Compound & Symmetry & Case & Functional & Remark & Result \\
\hline
CmPd3 & - & thin film exposing the (111) face, roughly 7 Å in thickness, zirconium in place of the outermost curium & r²SCAN & - & density of states within about 0.2 eV of the Fermi level 0.470 states/eV per atom; spin polarisation near the Fermi level 1.53 %; largest spin moment on one atom 6.507 μB \\
gold silver germanide Au6Ag5Ge & Immm, no. 71 & (001)-oriented surface, film 6.1 angstroms in thickness & HSE06 & - & density of states within about 0.2 eV of the Fermi level 0.269 states/eV per atom \\
Mg-Al-Sn compound Mg4AlSn & P4/mmm, no. 123 & (101)-oriented surface, film 11.6 angstroms in thickness & PBEsol & doubtful & density of states within about 0.2 eV of the Fermi level 0.462 states/eV per atom \\
Ti-Mo-Fe compound Ti2MoFe & P4/mmm, no. 123 & (110)-oriented surface, film 8.5 angstroms in thickness & HISS & - & density of states within about 0.2 eV of the Fermi level 0.692 states/eV per atom \\
calcium zinc antimonide CaZn2Sb2 & Amm2, no. 38 & - & HSE06 & - & density of states within about 0.2 eV of the Fermi level 0.048 states/eV per atom \\
calcium zirconium nitride CaZr5N6 & C2/m, no. 12 & (010)-oriented surface, film 4.9 angstroms in thickness & r²SCAN & doubtful & density of states within about 0.2 eV of the Fermi level 0.349 states/eV per atom \\
Mg-Fe-Rh-Pt compound MgFeRhPt & F-43m, no. 216 & - & PBEsol & - & density of states within about 0.2 eV of the Fermi level 0.941 states/eV per atom; mean Fermi velocity 2.091 10⁵ m/s; spin polarisation near the Fermi level -80.90 %; elastic constant C11 174.5 GPa; elastic constant C12 178.9 GPa; elastic constant C44 102.1 GPa \\
Sr-La-Cu compound SrLa2Cu6 & P6/mmm, no. 191 & (10-10)-oriented surface, film 12.8 angstroms in thickness & r²SCAN & - & density of states within about 0.2 eV of the Fermi level 0.727 states/eV per atom \\
Ru3B & Cmcm & (110) surface, 10.6 Å film & PBEsol & - & density of states within about 0.2 eV of the Fermi level 0.935 states/eV per atom \\
tungsten molybdenum carbide W4Mo2C3 & Cm, no. 8 & - & r²SCAN & - & density of states within about 0.2 eV of the Fermi level 0.573 states/eV per atom \\
Hf-Co-Ga compound Hf2Co4Ga3 & C2/m, no. 12 & - & TASK & - & density of states within about 0.2 eV of the Fermi level 0.361 states/eV per atom; spin polarisation near the Fermi level 39.00 %; largest spin moment on one atom 1.062 μB \\
LaIr2B2C & I4/mmm & (100) surface, 9.6 Å film & HSE06 & - & density of states within about 0.2 eV of the Fermi level 0.247 states/eV per atom \\
La2Cu2O5 & Pbam & (100) surface, 5.4 Å film & r2SCAN+SOC & - & density of states within about 0.2 eV of the Fermi level 0.481 states/eV per atom \\
palladium nickel nitride Pd2Ni6N & Fm-3m, no. 225 & (111)-oriented surface, film 8.4 angstroms in thickness & PBEsol & - & density of states within about 0.2 eV of the Fermi level 1.431 states/eV per atom \\
Pt-Zn compound Pt3Zn2 & P4/mmm, no. 123 & (110)-oriented surface, film 7.9 angstroms in thickness & r²SCAN & - & density of states within about 0.2 eV of the Fermi level 0.507 states/eV per atom \\
Sc-Zn-Al compound Sc5Zn4Al & P4/mmm, no. 123 & (101)-oriented surface, film 13.0 angstroms in thickness & PBEsol & - & density of states within about 0.2 eV of the Fermi level 1.012 states/eV per atom \\